Crystal	Case	Method	Remark	Result
2H-MoS<sub>2</sub> (space group P63/mmc) with N replacing 1.56% of the S atoms (5.8×10²⁰ cm⁻³)	bulk layered crystal, periodic array of neutral dopants, at the undoped r2SCAN+rVV10 lattice, no spin-orbit coupling	r2SCAN on r2SCAN+rVV10 geometries	not checked against measurements	E<sub>C</sub>,K − E<sub>CBM</sub> (undoped host) 0.065 eV; Δ(E_K − E<sub>CBM</sub>) of the conduction valley at K on doping -0.068 eV
I-doped 2H-MoTe<sub>2</sub> (P63/mmc, 6.25% of Te sites substituted, 1.6×10²¹ cm⁻³)	bulk layered crystal, periodic array of neutral dopants, at the undoped r2SCAN+rVV10 lattice, site symmetry 3m, no spin-orbit coupling	LAK on r2SCAN+rVV10 geometries	not checked against measurements; another form is close in energy, and other methods may prefer it; its carriers are neither clearly free nor bound	E<sub>C</sub>,K − E<sub>CBM</sub> (undoped host) 0.171 eV; depth of the K hole valley below the top of the valence band in the undoped host 0.025 eV; change upon doping in how far the K valence valley lies below the VBM -0.141 eV